Task: estimate the GGA-PBEsol result for Zn6Nb2Sc (space group P6/mmm, hexagonal) (remark: doubtful: differences from other cells or methods may come from unequal k-meshes, smearings or other settings).
Answer: phonon-induced electrical resistivity parallel to the basal plane at 300 K 74.81 uOhm cm, phonon resistivity ρ_ph parallel to c at T = 300 K 48.87 uOhm cm, EPC constant λ 0.678 and electronic MFP λ_e (T = 300 K) 2.834 nm

Q: What does r²SCAN give for Ru2PtTi (space group P4/mmm, tetragonal) (same cell size and shape as TiPtNi2)?
A: The phonon-induced electrical resistivity parallel to the basal plane at 300 K is 10.82 uOhm cm, the phonon resistivity ρ_ph parallel to c at T = 300 K is 12.22 uOhm cm, the EPC constant λ is 0.562 and the electronic MFP λ_e (T = 300 K) is 6.097 nm.

Task: estimate the GGA-PBEsol result for Ti2C (space group P-3m1, trigonal).
Answer: phonon-induced electrical resistivity parallel to the basal plane at 300 K 17.84 uOhm cm, phonon resistivity ρ_ph parallel to c at T = 300 K 38.55 uOhm cm, EPC constant λ 0.245 and electronic MFP λ_e (T = 300 K) 7.213 nm

Q: What does r²SCAN give for CuSrSi (space group P63/mmc, hexagonal)?
A: The phonon-induced electrical resistivity parallel to the basal plane at 300 K is 14.71 uOhm cm, the phonon resistivity ρ_ph parallel to c at T = 300 K is 454.8 uOhm cm, the EPC constant λ is 0.371 and the electronic MFP λ_e (T = 300 K) is 7.452 nm.

Q: What does r²SCAN give for Pt3YB (space group P4mm, tetragonal)?
A: The phonon-induced electrical resistivity parallel to the basal plane at 300 K is 10.17 uOhm cm, the phonon resistivity ρ_ph parallel to c at T = 300 K is 8.092 uOhm cm, the EPC constant λ is 0.151 and the electronic MFP λ_e (T = 300 K) is 26.20 nm.

Q: What does GGA-PBEsol give for Ti3HfAl8 (space group P3m1) (remark: doubtful)?
A: The phonon-induced electrical resistivity parallel to the basal plane at 300 K is 42.26 uOhm cm, the phonon resistivity ρ_ph parallel to c at T = 300 K is 30.63 uOhm cm, the EPC constant λ is 0.139 and the electronic MFP λ_e (T = 300 K) is 11.96 nm.

Task: estimate the r²SCAN result for Ga2InTi3 (space group P4/mmm, tetragonal).
Answer: phonon-induced electrical resistivity parallel to the basal plane at 300 K 12.11 uOhm cm, phonon resistivity ρ_ph parallel to c at T = 300 K 55.28 uOhm cm, EPC constant λ 0.247 and electronic MFP λ_e (T = 300 K) 8.120 nm

Q: What does r²SCAN give for Pt3CaP (space group I4mm, tetragonal)?
A: The phonon-induced electrical resistivity parallel to the basal plane at 300 K is 66.33 uOhm cm, the phonon resistivity ρ_ph parallel to c at T = 300 K is 33.74 uOhm cm, the EPC constant λ is 0.669 and the electronic MFP λ_e (T = 300 K) is 2.920 nm.

Task: estimate the r²SCAN result for Ir3TiO8 (space group R-3, rhombohedral).
Answer: phonon-induced electrical resistivity parallel to the basal plane at 300 K 39.39 uOhm cm, phonon resistivity ρ_ph parallel to c at T = 300 K 81.74 uOhm cm, EPC constant λ 0.360 and electronic MFP λ_e (T = 300 K) 4.187 nm

Q: What does GGA-PBEsol give for ZnAgHf (space group P-6m2, hexagonal)?
A: The phonon-induced electrical resistivity parallel to the basal plane at 300 K is 52.97 uOhm cm, the phonon resistivity ρ_ph parallel to c at T = 300 K is 13.96 uOhm cm, the EPC constant λ is 0.549 and the electronic MFP λ_e (T = 300 K) is 4.513 nm.

Q: What does r²SCAN give for RuMoBaAs2 (space group I-4m2, tetragonal) (remark: doubtful)?
A: The phonon-induced electrical resistivity parallel to the basal plane at 300 K is 103.2 uOhm cm, the phonon resistivity ρ_ph parallel to c at T = 300 K is 1165 uOhm cm, the EPC constant λ is 0.978 and the electronic MFP λ_e (T = 300 K) is 1.428 nm.

Q: What does r²SCAN give for Zr3Hf2AlC2 (space group P3m1)?
A: The phonon-induced electrical resistivity parallel to the basal plane at 300 K is 35.64 uOhm cm, the phonon resistivity ρ_ph parallel to c at T = 300 K is 255.5 uOhm cm, the EPC constant λ is 0.811 and the electronic MFP λ_e (T = 300 K) is 5.225 nm.